DFT results

Ga replacing B (9-fold site) in monoclinic Pd$_{5}$Ba$_{2}$B$_{4}$ in C2/m, monoclinic (1 in 12) was studied in r2SCAN+SOC (remark: doubtful: it includes the strain energy of another functional's geometry), where its ΔE$_{sub}$ equals 0.80 eV.

Within DFT (PBEsol), rhombohedral Ga$_{4}$InNAs$_{4}$ in R3m, rhombohedral is found to have a Hill shear modulus of 41.35 GPa, an E$_{Hill}$ of 105.0 GPa, a c$_{11}$ of 139.6 GPa, a c$_{12}$ of 48.67 GPa, a c$_{13}$ of 38.78 GPa and a c$_{33}$ of 154.0 GPa.

Within PET-OMAD-S (machine-learned potential), tetragonal Ag$_{4}$Sr$_{4}$Te$_{3}$SBr$_{4}$ in I4mm, tetragonal (remark: doubtful: the cell and its end members may not have kept one structure) is found to have an E$_{mix}$ (ref. SrAgTeBr and SrAgSBr, both P4/nmm) of -1.640 meV per atom.

Within r2SCAN meta-GGA, rhombohedral AgPtRu$_{2}$ (11-20) in R3m, rhombohedral (6.8 Å film) is found to have an electronic DOS in a window of about ±0.2 eV centered on the Fermi energy of 1.113 states/eV per atom.

Within HSE06 hybrid DFT, Sn2Ge6SeTe7 in P1 is found to have a theoretical largest energy gap near the Fermi level of 0.668 eV and a theoretical gap between the highest occupied and lowest unoccupied levels of 0.668 eV.

rhombohedral RuTaPb$_{2}$O$_{6}$ (11-20) in R-3, rhombohedral (11.3 Å film) was studied in r2SCAN meta-GGA, where its magnetization M equals 0.10 μB/atom.

orthorhombic Ga$_{2}$AgPd$_{6}$ in Fmmm, orthorhombic was studied in HSE06 hybrid DFT, where its theoretical energy band gap equals 0.00 eV.

tetragonal Nb$_{4}$N$_{5}$ in I4/m, tetragonal was studied in PBEsol+DMFT, where its long-time d-shell moment in the paramagnet (maximum over sites) equals 0.071 μ_B, its largest instantaneous d-shell moment m$_{inst}$ equals 1.552 μ_B and its mass enhancement factor equals 1.072.

Within HISS, SrMgAg5 in I-4m2 is found to have an electronic DOS in a window of about ±0.2 eV centered on the Fermi energy of 0.329 states/eV per atom.

Within DFT (PBEsol), tetragonal Sc$_{2}$Sr$_{2}$BaO$_{6}$ in I4/mmm, tetragonal is found to have a c$_{13}$ of 68.08 GPa, a c$_{33}$ of 181.6 GPa, a c$_{44}$ of 48.21 GPa, a Poisson's ratio (Hill) of 0.311, a polycrystalline P-wave velocity of 5.917 km s⁻¹ and a transverse wave speed c$_{T}$ in a polycrystalline solid of 3.098 km s⁻¹.

Within r2SCAN meta-GGA, a neutral Ti monovacancy (site 2 of 3) in triclinic Ti$_{5}$HfN$_{4}$ in P-1, triclinic (30-atom cell) is found to have a mean outward NN displacement Δr around the defect of 0.079 angstrom and a maximum change in position of a host atom of 0.144 angstrom.

Within DFT (PBEsol), a neutral Ta antisite on the La site in monoclinic TaLaSr$_{2}$O$_{6}$ in P2$_{1}$/c, monoclinic (40-atom cell) (remark: doubtful: the moment doesn't fit the electron count, so bands are partly filled on this k-mesh) is found to have a total magnetic moment per cell of 0.826 μ_B and a maximum site-projected spin moment of 0.215 μ_B.

Within HSE06 hybrid DFT, PdCrO4 in I41md is found to have an electronic DOS in a window of about ±0.4 eV centered on the Fermi energy of 0.011 states/eV per atom and a maximum site-projected spin moment of 1.849 μ_B.

Within HSE06 hybrid DFT, the (0001) surface of PtAu8Ag6 in R-3 (11.6 Å film) is found to have an electronic DOS in a window of about ±0.2 eV centered on the Fermi energy of 0.233 states/eV per atom.

Cu replacing Ge in post-perovskite magnesium metagermanate (1 in 6) was studied in r2SCAN meta-GGA, where its cell parameter a equals 2.821 angstrom, its unit-cell parameter b equals 9.338 angstrom, its c equals 6.909 angstrom, its average nearest-neighbor distance at the 6-coordinate dopant site equals 1.947 angstrom and its change in average atomic volume equals 0.025 %.

tetragonal Ag$_{2}$PdY$_{3}$ (110) in P4/mmm, tetragonal (5.0 Å film) was studied in optB88-vdW, where its electronic DOS in a window of about ±0.2 eV centered on the Fermi energy equals 0.987 states/eV per atom.